First-principles data

Formula	Space group	Case	Method	Remark	Work function φ [eV]
(001) Cs2AgCl surface	Cmcm, No. 63	14.6 Å thick layer	DFT-PBEsol	-	1.9
(001) Nb2O2F3 surface	C2/c, No. 15	13.4 Å thick layer	DFT-r2SCAN	-	4.1
ScAu2Si	Cmcm	(110) surface, 11.1 Å film	DFT-r2SCAN	-	4.8
(100) PbTe2 surface	Pnnm, No. 58	9.2 Å thick layer	DFT-PBEsol	-	4.3
Sc2FeSi2	C2/m	(010) surface, 5.9 Å film	DFT-PBEsol	-	4.1
(11-20) La6RhCo2 surface	P-31m, No. 162	13.9 Å thick layer	r2SCAN+rVV10	-	2.7
(001) RuGeSi surface	P4/nmm, No. 129	10.7 Å thick layer	vdW-DF2	doubtful	4.6
(010) Sc6PtCu5 surface	Cmmm, No. 65	13.6 Å thick layer	WC	-	2.8
(100) LaPdAgSn2 surface	P4/nmm, No. 129	4.6 Å thick layer	r2SCAN+SOC	-	4.2
ZrAuIn	-	(10-10) film, roughly 12 angstroms thick, using the ordered phase's crystallographic axes, outermost gold atoms replaced by silver	DFT-r2SCAN	-	3.9
(110) TaMn4Al3 surface	P4/mmm, No. 123	8.5 Å thick layer	HISS	-	4.5
(100) Cs2TcBr4I2 surface	I4/mmm, No. 139	7.8 Å thick layer	MS-PBEl	-	5.4
(010) Nb3WMo2 surface	Cm, No. 8	9.6 Å thick layer	r2SCAN+SOC	-	3.9
(001) Au3Sn2Ge2 surface	C2/m, No. 12	6.2 Å thick layer	rev-vdW-DF2	-	4.3
(100) LaIr2Al2 surface	P4/nmm, No. 129	12.8 Å thick layer	DFT-r2SCAN	-	3.9
TiNiGe2	P4/nmm	(100) surface, 5.5 Å film	DFT (LDA)	-	4.8
(001) ZrNiSi2 surface	Cmcm, No. 63	3.8 Å thick layer	DFT-r2SCAN	-	4.6
(10-10) Ca3NiIn3Ge2 surface	P-62m, No. 189	18.9 Å thick layer	DFT-r2SCAN	-	3.3
(111) Zr2Ir6B surface	Fm-3m, No. 225	9.3 Å thick layer	HSEsol	-	5.5
(100) BaScSi surface	P4/nmm, No. 129	4.8 Å thick layer	DFT-PBEsol	-	2.5
(001) V4Al5 surface	I4/mmm, No. 139	5.3 Å thick layer	r2SCAN+rVV10	-	4.4
Hf3Ti2Se8Te2	-	substitutional Cl on the Se site (site 1 of 8) in a sheet, 1 out of 16	DFT (LDA)	-	5.3
(010) Hf2NbVN4 surface	Cm, No. 8	7.8 Å thick layer	DFT-PBEsol	-	3.7
Ba2ZnAl	R3m	(11-20) surface, 4.5 Å film	r2SCAN+SOC	-	2.4
MgLaPdAg	R3m	(11-20) surface, 9.3 Å film	r2SCAN+rVV10	-	3.6
(11-20) NiTeS2 surface	R-3m, No. 166	3.4 Å thick layer	DFT-HSE06	-	5.6
(110) NiCu2Zn3 surface	P4/mmm, No. 123	7.5 Å thick layer	MS1	-	4.4
NbNiSn	F-43m	(110) surface, 6.3 Å film	r2SCAN+rVV10	-	4.7
(100) Nb3V5 surface	Cmmm, No. 65	7.8 Å thick layer	r2SCAN+D3(BJ)-ATM	-	3.7
(110) Ta2NbRu surface	Fm-3m, No. 225	13.5 Å thick layer	HISS+SOC	-	4.6
(100) Nb2S surface	C2/m, No. 12	13.6 Å thick layer	DFT-HSE06	-	4.0
Mo2GeSi3	P4mm	(110) surface, 9.1 Å film	rev-vdW-DF2	-	4.5